First-principles data

tetragonal Ag1 Ca2 Ga3 Pt4 (P-4m2, no. 115), Vac_Pt[0] center (site 1 of 3), 30 atoms per supercell, pure elements as reference | optB88-vdW (remark: doubtful: it includes the strain energy of another functional's geometry) | formation energy 1.49 eV
K2BC3N3 (Fdd2), As substituting for N (4-fold site), 1 in 12 | DFT-PBEsol | theoretical gap between filled and empty levels 1.460 eV
tetragonal Co1 Hf1 Pt2 (P4/mmm, no. 123), Au_Pt center, Au doping level: 25% | TM | density of states within about 0.4 eV of the Fermi level 0.394 states/eV per atom | spin polarisation near the Fermi level -59.67 % | net spin moment of the cell 0.830 μB | largest spin moment on one atom 0.591 μB
NiGaO3 (R-3) | DFT-PBEsol | elastic constant C13 152.7 GPa | elastic constant C33 313.1 GPa | elastic constant C44 50.56 GPa | largest spin moment on one atom 0.774 μB | Poisson's ratio (Hill average) 0.386 | longitudinal speed of sound in a polycrystal 6.859 km/s
H2HgNCl (Pmma) | r2SCAN+D3(BJ) | formation energy -0.44 eV per atom
ScIn2AlN4 (P2/m), neutral In vacancy (site 1 of 2), 32-atom cell | DFT-r2SCAN (remark: doubtful: the moment doesn't fit the electron count, so bands are partly filled on this k-mesh) | theoretical widest gap near the Fermi level 1.812 eV | theoretical gap between filled and empty levels 0.000 eV
cubic C1 V3 Zr3 (Fd-3m, no. 227), Bi_V center (site 2 of 2), 1-in-12 replacement | DFT-r2SCAN | density of states within about 0.4 eV of the Fermi level 1.152 states/eV per atom
Ir2Pt (Cmcm) | HLE17 | density of states within about 0.2 eV of the Fermi level 1.408 states/eV per atom
HfZrGa2 (I41md), (110) surface, 6.8 Å film | DFT-r2SCAN | work function 4.45 eV
Ge2 H3 Si10, 2D form, Cl-terminated in place of the outermost H | DFT-HSE06 | electron affinity 4.98 eV
monoclinic Ag2 Au7 In2 (C2/m, no. 12), Vac_Au[0] center (11-fold site), 33-atom supercell | DFT-HSE06 | density of states within about 0.4 eV of the Fermi level 0.265 states/eV per atom
trigonal Ag1 Pt1(10-10) (P-3m1, no. 164), 9.6 Å thick film | DFT (LDA) (remark: doubtful: it includes the strain energy of another functional's geometry) | surface energy 1.69 J/m²
tetragonal Cu2 Se4 Sn1 Zn1 (I-42m, no. 121), Ir_Cu center, 1-in-8 replacement | DFT-HSE06 (remark: doubtful: the moment doesn't fit the electron count, so bands are partly filled on this k-mesh) | theoretical gap between filled and empty levels 0.000 eV | net spin moment of the cell 1.236 μB | largest spin moment on one atom 0.712 μB
tetragonal La1 Si1 Zr1(100) (P4/nmm, no. 129), 10.6 Å thick film | AM05 | density of states within about 0.2 eV of the Fermi level 1.097 states/eV per atom
YNi3Cu2 (P6/mmm), Mn substituting for Ni, 1 in 18 | DFT-PBEsol | substitution energy 0.65 eV
monoclinic ordered Ge0.5Si6.5C (Cm, no. 8), O_i[0] center, 32 atoms per supercell, pure elements as reference | DFT (LDA) (remark: doubtful: it includes the strain energy of another functional's geometry) | formation energy -3.75 eV
NiAsS (Pca21), (100) surface, 11.2 Å film | r2SCAN+rVV10 | work function 5.15 eV
Cd6HgSe7 (R3m), neutral Cd vacancy (site 1 of 6), 42-atom cell, from the pure elements | PET-MAD-S 1.6 (machine-learned potential) | formation energy 3.31 eV
Ta2VN3 (P-6m2), neutral V vacancy, 24-atom cell | mBEEF | density of states within about 0.4 eV of the Fermi level 0.318 states/eV per atom | spin polarisation near the Fermi level 41.20 % | net spin moment of the cell 1.736 μB | largest spin moment on one atom 0.728 μB
tetragonal Ge2 La1 Ni4(101) (I4/mcm, no. 140), 7.8 Å thick film | MACE-MPA-0 (machine-learned potential) | surface energy 1.31 J/m²
monoclinic ordered In0.75Ga0.25As0.5Sb0.5 (C2, no. 5), Pb_In center (site 2 of 2), 1-in-12 replacement | r2SCAN+rVV10 | theoretical gap between filled and empty levels 0.000 eV
Zr3Te2Se (Cmcm) | PET-OMat-S (machine-learned potential) | bulk modulus 95 GPa
Zr5Al3 (I4/mcm) | r2SCAN+SOC | theoretical band gap 0.00 eV
Mg7HgS2Te6 (Pm) | r2SCAN0 (remark: doubtful: it includes the strain energy of another functional's geometry) | energy of mixing from Mg4STe3 and Hg4STe3 in the R3m structure -11.18 meV/atom